Simulation summary

Within r2SCAN+U, SrCeO2I [No. 63] is found to have an energy above the convex hull of 0.0 meV atom⁻¹ and a crystal density of 5.28 g cm⁻³. Within DFT-r2SCAN, Cu2AlTeSe2 [No. 36] is found to have a ħω_p (intraband, unscreened) of 2.39 eV, a lowest principal unscreened plasma frequency of 1.94 eV, a lowest plasmon excitation energy of 1.45 eV, a photon-energy span of the clear window above the plasmon of 1.50 eV, a total solar absorptance of an opaque surface of 70 % and a VLT (10 nm film) of 87 %. Within r2SCAN+rVV10, FrNbSe3 (francium niobium selenide) [No. 186] is found to have an average QTAIM atomic volume of Fr of 40.0 Å^3, an average QTAIM atomic volume of Nb of 13.3 Å^3 and an average QTAIM atomic volume of Se of 34.2 Å^3. Au2BiTe [R-3m] was studied in r2SCAN+rVV10, where its shortest Au–Te distance equals 2.87 Å and its shortest Au–Bi distance equals 2.93 Å. the Ti-Rh-Pt-Au compound TiRhPtAu [No. 119] was studied in DFT-r2SCAN, where its average QTAIM charge of Ti equals 1.62 e, its average QTAIM charge of Rh equals -0.35 e, its average QTAIM charge of Pt equals -0.76 e and its average QTAIM charge of Au equals -0.51 e. Within r2SCAN+U+rVV10 shifted to the HSE06 gap, TlNiIrCl6 [P312] is found to have a direct-transition absorption onset at α = 1 × 10⁴ cm⁻¹ of 3.42 eV, a calculated offset of the absorption onset above the band gap of 0.08 eV, a direct-transition absorption onset at α = 10 × 10⁴ cm⁻¹ of 3.65 eV, an α_direct at λ = 589 nm of 0.00 per μm and an ideal solar cell efficiency for a 0.5 μm thick absorber with direct absorption only of 1.6 %. MnRuRhSb (manganese ruthenium rhodium antimonide) [No. 216] was studied in DFT-r2SCAN, where its Fermi-level density of states equals 0.36 per eV per atom. the Pd-Cu compound Pd3Cu7 [No. 12] was studied in DFT-r2SCAN, where its bulk modulus K equals 170 GPa. CsLiCl2 (cesium lithium chloride) [No. 129] was studied in DFT-r2SCAN, where its non-SOC r2SCAN band gap equals 6.05 eV. Within r2SCAN+rVV10 shifted to the HSE06 gap, Fr2ZnS2 (francium zinc sulfide) [No. 72] is found to have a direct-transition absorption onset at α = 1 × 10⁴ cm⁻¹ of 3.34 eV, a calculated offset of the absorption onset above the band gap of 0.16 eV, a direct-transition absorption onset at α = 10 × 10⁴ cm⁻¹ of 4.34 eV, an α_direct at λ = 589 nm of 0.00 per μm and an ideal solar cell efficiency for a 0.5 μm thick absorber with direct absorption only of 1.9 %. TlTa(PO4)2 [P-3m1] was studied in DFT-HSE06, where its calculated Eg^dir equals 4.84 eV, its calculated band gap in the presence of spin-orbit coupling equals 4.48 eV and its calculated direct band gap with SOC equals 4.82 eV. Within r2SCAN+U+rVV10, MnPdCl6 (manganese palladium chloride) [No. 162] is found to have a hole effective mass in the ab plane of 26 m0. the Gd-Tc-Ga compound Gd2TcGa6 [No. 225] was studied in DFT-r2SCAN, where its Js equals 0.097 T and its spin polarization of the density of states at the Fermi level equals 19 %. TaVGe (tantalum vanadium germanide) [No. 129] was studied in DFT-r2SCAN, where its size of the V NMR quadrupolar coupling CQ equals 2.35 MHz, its max. NQR freq. (V) equals 0.504 MHz, its principal component of the electric field gradient at the germanium site equals -1.51 ×10²¹ V/m², its (Vxx − Vyy)/Vzz at the Ge site equals 0.00, its size of the Ge NMR quadrupolar coupling CQ equals 7.14 MHz and its max. NQR freq. (Ge) equals 1.19 MHz. V5W3O20 (vanadium tungsten oxide) [No. 2] was studied in r2SCAN+U, where its mean atomic volume equals 13 Å^3/atom. Rb2Mg2InBr7 (rubidium magnesium indium bromide) [No. 139] was studied in r2SCAN+rVV10 shifted to the HSE06 gap, where its refractive index n (λ → ∞) equals 1.85, its optical permittivity ε_opt equals 3.44, its refractive index n (λ = 589 nm) equals 1.90, its static electronic birefringence equals 0.003, its optical birefringence at 589 nm equals 0.005 and its constringence equals 24.